First-principles data

Crystal, Space group, System, observed, Theory, Result
InGa5Al2Se8, P3m1, -1.5% biaxial strain in the (0001) plane, -, PBE+D3(BJ), lattice constant a 3.738 Å; lattice constant c 32.54 Å; density 4.847 g/cm³; mean distance to the nearest neighbour 2.481 Å; shortest distance from Ga to its first shell of neighbours 2.450 Å; longest distance from Ga to its first shell of neighbours 2.609 Å
BaGd2MnO5, P4/mbm, -, -, PBE+U, lattice constant a 6.669 Å; lattice constant c 6.020 Å
TaS2, -, 2D sheet, -, DFT-PBE, lattice constant a 3.382 Å; mean distance to the nearest neighbour 2.482 Å; height between the outermost atoms 3.066 Å
Cs2TlFeF6, Fm-3m, -, a = 9.222 Å (cubic elpasolite), DFT (LDA), lattice constant a 8.971 Å; density 5.888 g/cm³; mean distance to the nearest neighbour 2.240 Å; shortest distance from Fe to its first shell of neighbours 1.923 Å; longest distance from Fe to its first shell of neighbours 1.923 Å